{"compound": "Cd₀.₉₃₇₅Mg₀.₀₆₂₅Te/Cd₀.₂₅Mg₀.₇₅Te interface, (001) orientation, at the in-plane lattice constant of CdTe", "method": "HSE06 + spin-orbit coupling", "conduction-band edge of Cd₀.₂₅Mg₀.₇₅Te above that of Cd₀.₉₃₇₅Mg₀.₀₆₂₅Te [eV]": 0.630, "valence-band edge of Cd₀.₉₃₇₅Mg₀.₀₆₂₅Te above that of Cd₀.₂₅Mg₀.₇₅Te [eV]": 0.439, "computed band gap of Cd₀.₉₃₇₅Mg₀.₀₆₂₅Te [eV]": 1.359, "computed band gap of Cd₀.₂₅Mg₀.₇₅Te [eV]": 2.429}
{"compound": "AlAs₀.₆₈₇₅P₀.₃₁₂₅/In₀.₀₆₂₅Ga₀.₉₃₇₅As interface, (001) orientation, at the in-plane lattice constant of GaAs", "method": "HSE06 + spin-orbit coupling", "conduction-band edge of In₀.₀₆₂₅Ga₀.₉₃₇₅As above that of AlAs₀.₆₈₇₅P₀.₃₁₂₅ [eV]": -0.026, "valence-band edge of AlAs₀.₆₈₇₅P₀.₃₁₂₅ above that of In₀.₀₆₂₅Ga₀.₉₃₇₅As [eV]": -0.712, "computed band gap of AlAs₀.₆₈₇₅P₀.₃₁₂₅ [eV]": 1.930, "computed band gap of In₀.₀₆₂₅Ga₀.₉₃₇₅As [eV]": 1.191}
{"compound": "GaN/In₀.₃₇₅Ga₀.₆₂₅N interface, (101̄0) orientation, at the in-plane lattice constant of In₀.₁₈₇₅Ga₀.₈₁₂₅N", "method": "HSE06 + spin-orbit coupling", "conduction-band edge of In₀.₃₇₅Ga₀.₆₂₅N above that of GaN [eV]": -0.709, "computed band gap of GaN [eV]": 2.856, "computed band gap of In₀.₃₇₅Ga₀.₆₂₅N [eV]": 1.963}
{"compound": "Al₀.₈₁₂₅Ga₀.₁₈₇₅N/Al₀.₃₇₅Ga₀.₆₂₅N interface, (0001) orientation, at the in-plane lattice constant of AlN", "method": "HSE06 + spin-orbit coupling", "conduction-band edge of Al₀.₃₇₅Ga₀.₆₂₅N above that of Al₀.₈₁₂₅Ga₀.₁₈₇₅N [eV]": -0.624, "computed band gap of Al₀.₈₁₂₅Ga₀.₁₈₇₅N [eV]": 5.180, "computed band gap of Al₀.₃₇₅Ga₀.₆₂₅N [eV]": 4.133}
{"compound": "Zn₀.₃₁₂₅Cd₀.₂₅Mg₀.₄₃₇₅S/Zn₀.₆₂₅Cd₀.₃₇₅S interface, (001) orientation, at the in-plane lattice constant of Zn₀.₃₁₂₅Mg₀.₆₈₇₅S", "method": "HSE06 + spin-orbit coupling", "conduction-band edge of Zn₀.₆₂₅Cd₀.₃₇₅S above that of Zn₀.₃₁₂₅Cd₀.₂₅Mg₀.₄₃₇₅S [eV]": -0.242, "valence-band edge of Zn₀.₃₁₂₅Cd₀.₂₅Mg₀.₄₃₇₅S above that of Zn₀.₆₂₅Cd₀.₃₇₅S [eV]": -0.389, "computed band gap of Zn₀.₃₁₂₅Cd₀.₂₅Mg₀.₄₃₇₅S [eV]": 3.363, "computed band gap of Zn₀.₆₂₅Cd₀.₃₇₅S [eV]": 2.732}
{"compound": "Si₀.₅₆₂₅Ge₀.₄₃₇₅/Si₀.₉₆₈₇₅Sn₀.₀₃₁₂₅ interface, (001) orientation, at the in-plane lattice constant of Si", "method": "HSE06 + spin-orbit coupling", "conduction-band edge of Si₀.₉₆₈₇₅Sn₀.₀₃₁₂₅ above that of Si₀.₅₆₂₅Ge₀.₄₃₇₅ [eV]": -0.162, "valence-band edge of Si₀.₅₆₂₅Ge₀.₄₃₇₅ above that of Si₀.₉₆₈₇₅Sn₀.₀₃₁₂₅ [eV]": 0.316, "computed band gap of Si₀.₅₆₂₅Ge₀.₄₃₇₅ [eV]": 0.816, "computed band gap of Si₀.₉₆₈₇₅Sn₀.₀₃₁₂₅ [eV]": 0.971}
{"compound": "SrZrO3/SrHfO3 on SrHfO3(001)", "method": "a dielectric-dependent hybrid + spin-orbit coupling", "remark": "this method failed a lab check: barrier for electrons", "conduction-band edge of SrHfO₃ above that of SrZrO₃ [eV]": 0.536}
{"compound": "CdSe/In₀.₀₆₂₅Al₀.₉₃₇₅As₀.₁₂₅Sb₀.₈₇₅ interface, (110) orientation, at the in-plane lattice constant of Zn₀.₇₅Mg₀.₂₅Te", "method": "HSE06 + spin-orbit coupling", "remark": "this method failed a lab check: barrier for electrons", "conduction-band edge of In₀.₀₆₂₅Al₀.₉₃₇₅As₀.₁₂₅Sb₀.₈₇₅ above that of CdSe [eV]": 1.300}
{"compound": "LaAl0.5Lu0.5O3/KTa0.75Nb0.25O3 on KTa0.75Nb0.25O3(001)", "method": "a dielectric-dependent hybrid + spin-orbit coupling", "remark": "this method failed a lab check: barrier for electrons", "conduction-band edge of KTa₀.₇₅Nb₀.₂₅O₃ above that of LaAl₀.₅Lu₀.₅O₃ [eV]": -3.198}
{"compound": "Hg₀.₄₃₇₅Cd₀.₂₅Mg₀.₃₁₂₅Te/CdTe interface, (001) orientation, at the in-plane lattice constant of CdTe", "method": "HSE06 + spin-orbit coupling", "conduction-band edge of CdTe above that of Hg₀.₄₃₇₅Cd₀.₂₅Mg₀.₃₁₂₅Te [eV]": 0.277, "valence-band edge of Hg₀.₄₃₇₅Cd₀.₂₅Mg₀.₃₁₂₅Te above that of CdTe [eV]": 0.043, "computed band gap of Hg₀.₄₃₇₅Cd₀.₂₅Mg₀.₃₁₂₅Te [eV]": 0.946, "computed band gap of CdTe [eV]": 1.266}
{"compound": "Zn0.1875Mg0.8125Se/Zn0.125Cd0.875S0.5625Se0.4375 on InP(110)", "method": "HSE06 + spin-orbit coupling", "conduction-band edge of Zn₀.₁₂₅Cd₀.₈₇₅S₀.₅₆₂₅Se₀.₄₃₇₅ above that of Zn₀.₁₈₇₅Mg₀.₈₁₂₅Se [eV]": -0.978, "valence-band edge of Zn₀.₁₈₇₅Mg₀.₈₁₂₅Se above that of Zn₀.₁₂₅Cd₀.₈₇₅S₀.₅₆₂₅Se₀.₄₃₇₅ [eV]": -0.442, "computed band gap of Zn₀.₁₈₇₅Mg₀.₈₁₂₅Se [eV]": 3.213, "computed band gap of Zn₀.₁₂₅Cd₀.₈₇₅S₀.₅₆₂₅Se₀.₄₃₇₅ [eV]": 1.793}
{"compound": "In0.1875Al0.8125As0.1875P0.8125/AlAs0.25P0.75 on AlAs0.25P0.75(110)", "method": "HSE06 + spin-orbit coupling", "conduction-band edge of AlAs₀.₂₅P₀.₇₅ above that of In₀.₁₈₇₅Al₀.₈₁₂₅As₀.₁₈₇₅P₀.₈₁₂₅ [eV]": -0.014, "valence-band edge of In₀.₁₈₇₅Al₀.₈₁₂₅As₀.₁₈₇₅P₀.₈₁₂₅ above that of AlAs₀.₂₅P₀.₇₅ [eV]": 0.148, "computed band gap of In₀.₁₈₇₅Al₀.₈₁₂₅As₀.₁₈₇₅P₀.₈₁₂₅ [eV]": 1.983, "computed band gap of AlAs₀.₂₅P₀.₇₅ [eV]": 2.117}
{"compound": "InP/In₀.₈₇₅Ga₀.₁₂₅As₀.₅P₀.₅ interface, (001) orientation, at the in-plane lattice constant of InP", "method": "HSE06 + spin-orbit coupling", "conduction-band edge of In₀.₈₇₅Ga₀.₁₂₅As₀.₅P₀.₅ above that of InP [eV]": -0.228, "valence-band edge of InP above that of In₀.₈₇₅Ga₀.₁₂₅As₀.₅P₀.₅ [eV]": -0.284, "computed band gap of InP [eV]": 1.384, "computed band gap of In₀.₈₇₅Ga₀.₁₂₅As₀.₅P₀.₅ [eV]": 0.872}
{"compound": "MgSe0.125Te0.875/CdTe on CdTe(001)", "method": "HSE06 + spin-orbit coupling", "conduction-band edge of CdTe above that of MgSe₀.₁₂₅Te₀.₈₇₅ [eV]": -0.862, "valence-band edge of MgSe₀.₁₂₅Te₀.₈₇₅ above that of CdTe [eV]": -0.638, "computed band gap of MgSe₀.₁₂₅Te₀.₈₇₅ [eV]": 2.767, "computed band gap of CdTe [eV]": 1.266}
{"compound": "Ge/Si0.625Ge0.375 on Ge(001)", "method": "HSE06 + spin-orbit coupling", "conduction-band edge of Si₀.₆₂₅Ge₀.₃₇₅ above that of Ge [eV]": -0.459, "valence-band edge of Ge above that of Si₀.₆₂₅Ge₀.₃₇₅ [eV]": 0.346, "computed band gap of Ge [eV]": 0.716, "computed band gap of Si₀.₆₂₅Ge₀.₃₇₅ [eV]": 0.602}
{"compound": "AlAs0.75Sb0.25/Al0.5625Ga0.4375As on AlAs(001)", "method": "HSE06 + spin-orbit coupling", "conduction-band edge of Al₀.₅₆₂₅Ga₀.₄₃₇₅As above that of AlAs₀.₇₅Sb₀.₂₅ [eV]": 0.285, "valence-band edge of AlAs₀.₇₅Sb₀.₂₅ above that of Al₀.₅₆₂₅Ga₀.₄₃₇₅As [eV]": 0.232, "computed band gap of AlAs₀.₇₅Sb₀.₂₅ [eV]": 1.430, "computed band gap of Al₀.₅₆₂₅Ga₀.₄₃₇₅As [eV]": 1.948}
{"compound": "GaAs₀.₆₈₇₅P₀.₃₁₂₅/AlP interface, (001) orientation, at the in-plane lattice constant of AlP", "method": "HSE06 + spin-orbit coupling", "conduction-band edge of AlP above that of GaAs₀.₆₈₇₅P₀.₃₁₂₅ [eV]": -0.608, "valence-band edge of GaAs₀.₆₈₇₅P₀.₃₁₂₅ above that of AlP [eV]": 1.126, "computed band gap of GaAs₀.₆₈₇₅P₀.₃₁₂₅ [eV]": 1.732, "computed band gap of AlP [eV]": 2.250}
{"compound": "In0.125Al0.25Ga0.625P0.125Sb0.875/GaSb on AlAs0.125Sb0.875(001)", "method": "HSE06 + spin-orbit coupling", "conduction-band edge of GaSb above that of In₀.₁₂₅Al₀.₂₅Ga₀.₆₂₅P₀.₁₂₅Sb₀.₈₇₅ [eV]": -0.097, "valence-band edge of In₀.₁₂₅Al₀.₂₅Ga₀.₆₂₅P₀.₁₂₅Sb₀.₈₇₅ above that of GaSb [eV]": -0.157, "computed band gap of In₀.₁₂₅Al₀.₂₅Ga₀.₆₂₅P₀.₁₂₅Sb₀.₈₇₅ [eV]": 0.852, "computed band gap of GaSb [eV]": 0.598}
{"compound": "In0.0625Al0.9375As/AlP0.625Sb0.375 on GaAs(001)", "method": "HSE06 + spin-orbit coupling", "conduction-band edge of AlP₀.₆₂₅Sb₀.₃₇₅ above that of In₀.₀₆₂₅Al₀.₉₃₇₅As [eV]": -0.138, "valence-band edge of In₀.₀₆₂₅Al₀.₉₃₇₅As above that of AlP₀.₆₂₅Sb₀.₃₇₅ [eV]": -0.487, "computed band gap of In₀.₀₆₂₅Al₀.₉₃₇₅As [eV]": 1.923, "computed band gap of AlP₀.₆₂₅Sb₀.₃₇₅ [eV]": 1.298}
{"compound": "Al0.25Ga0.75As/Al0.5625Ga0.4375As on GaAs(001)", "method": "HSE06 + spin-orbit coupling", "conduction-band edge of Al₀.₅₆₂₅Ga₀.₄₃₇₅As above that of Al₀.₂₅Ga₀.₇₅As [eV]": 0.152, "valence-band edge of Al₀.₂₅Ga₀.₇₅As above that of Al₀.₅₆₂₅Ga₀.₄₃₇₅As [eV]": 0.181, "computed band gap of Al₀.₂₅Ga₀.₇₅As [eV]": 1.623, "computed band gap of Al₀.₅₆₂₅Ga₀.₄₃₇₅As [eV]": 1.956}
{"compound": "AlAs0.5Sb0.5/In0.5625Al0.4375As on InP(001)", "method": "HSE06 + spin-orbit coupling", "conduction-band edge of In₀.₅₆₂₅Al₀.₄₃₇₅As above that of AlAs₀.₅Sb₀.₅ [eV]": -0.479, "valence-band edge of AlAs₀.₅Sb₀.₅ above that of In₀.₅₆₂₅Al₀.₄₃₇₅As [eV]": 0.206, "computed band gap of AlAs₀.₅Sb₀.₅ [eV]": 1.566, "computed band gap of In₀.₅₆₂₅Al₀.₄₃₇₅As [eV]": 1.293}
{"compound": "In₀.₆₂₅Al₀.₃₇₅As/In₀.₇₅Al₀.₂₅As₀.₆₂₅P₀.₃₇₅ interface, (001) orientation, at the in-plane lattice constant of InP", "method": "HSE06 + spin-orbit coupling", "conduction-band edge of In₀.₇₅Al₀.₂₅As₀.₆₂₅P₀.₃₇₅ above that of In₀.₆₂₅Al₀.₃₇₅As [eV]": -0.007, "valence-band edge of In₀.₆₂₅Al₀.₃₇₅As above that of In₀.₇₅Al₀.₂₅As₀.₆₂₅P₀.₃₇₅ [eV]": 0.092, "computed band gap of In₀.₆₂₅Al₀.₃₇₅As [eV]": 1.149, "computed band gap of In₀.₇₅Al₀.₂₅As₀.₆₂₅P₀.₃₇₅ [eV]": 1.234}
{"compound": "β-Al₀.₅In₀.₂₅Ga₁.₂₅O₃/β-Al₀.₇₅In₀.₂₅GaO₃ interface, (001) orientation, at the in-plane lattice constant of β-Ga₂O₃", "method": "a dielectric-dependent hybrid + spin-orbit coupling", "conduction-band edge of β-Al₀.₇₅In₀.₂₅GaO₃ above that of β-Al₀.₅In₀.₂₅Ga₁.₂₅O₃ [eV]": 0.223, "computed band gap of β-Al₀.₅In₀.₂₅Ga₁.₂₅O₃ [eV]": 5.159, "computed band gap of β-Al₀.₇₅In₀.₂₅GaO₃ [eV]": 5.496}
{"compound": "In0.625Ga0.375Sb/InAs on AlSb(001)", "method": "HSE06 + spin-orbit coupling", "conduction-band edge of InAs above that of In₀.₆₂₅Ga₀.₃₇₅Sb [eV]": -0.720, "valence-band edge of In₀.₆₂₅Ga₀.₃₇₅Sb above that of InAs [eV]": 0.686, "computed band gap of In₀.₆₂₅Ga₀.₃₇₅Sb [eV]": 0.210, "computed band gap of InAs [eV]": 0.175}